DFT results

r2SCAN gives Ru₂BC₃ (space group Fmm2) a bulk modulus of 239 GPa.
PET-OMat-S (machine-learned potential) gives La₂V₂Si₃ (space group C2/m) a bulk modulus of 64 GPa.
SevenNet-l3i5 (machine-learned potential) predicts that ReFeAl (space group I4mm) (remark: doubtful: it relaxed to a cell whose proportions differ from the given one's by over 8%) has a bulk modulus of 145 GPa.
PBEsol predicts that YGaCl₆ (space group R-3) has a bulk modulus of 27 GPa.
When TiC (Fm-3m) is measured, the bulk modulus is 242 GPa (rock-salt). BLYP predicts that rock-salt TiC has a bulk modulus of 229 GPa.
r2SCAN predicts that GdPdSn (space group P-62m) (on the lattice of GdPdAl) has a bulk modulus of 148 GPa.
r2SCAN predicts that Fe2Au5Si (space group Pbam) (on the lattice of Fe2Rh5Si) has a bulk modulus of 358 GPa.
SevenNet-l3i5 (machine-learned potential) predicts that HfSi₃S₈ (space group C2/m) has a bulk modulus of 62 GPa.